Q: What does PET-OMat-S (machine-learned potential) give for Bi substituting for Sn in SnGe9 (space group I-4m2) (1 in 5)?
A: The substitution energy is 0.64 eV.

Q: What does PBEsol+DMFT give for a film, in (010) orientation, of Al₂GaRhSc₃Sn₂ (about 12 Å thick ({10-10} on the underlying hexagonal axes), with Mg for the outermost Sc)?
A: The largest paramagnetic-state d-shell local moment at long times is 0.040 μ_B, the max. d-shell μ_inst is 1.129 μ_B and the quasiparticle mass enhancement 1/Z is 1.014.

Q: What does r2SCAN give for neutral Va_S (next to 3 Al and 1 Ga) in a sheet of AlGaS₃ (20-atom cell) (remark: doubtful)?
A: The VBM depth below vacuum is 6.43 eV.

Q: What does rev-vdW-DF2 give for neutral Va_N in HfN₂OZr (space group I4mm, tetragonal) (25-atom cell)?
A: The calculated max. energy gap near EF is 1.101 eV and the calculated energy gap between occupied and unoccupied states is 0.000 eV.

Task: estimate the rVV10 result for a freestanding sheet of MoS₂Te₂W (space group Pm, monoclinic) (3 layers).
Answer: energy of cleavage 0.34 J/m^2

Q: What does HSE06 give for neutral Sb_In (site 3 of 3) in AlIn₃PSb₃ (space group Pmm2, orthorhombic) (32-atom cell)?
A: The calculated energy gap between occupied and unoccupied states is 0.000 eV.

Task: estimate the MS-PBEl result for the SSiY₂(101) surface (space group I4₁/amd, tetragonal) (10.1 Å film).
Answer: electronic DOS in a window of about ±0.2 eV centered on the Fermi energy 0.224 states/eV per atom

Q: What does HSE06 give for neutral Va_As in AsBiCs₂Sr₂ (space group P4mm, tetragonal) (24-atom cell, from the pure elements)?
A: The formation energy is 3.80 eV.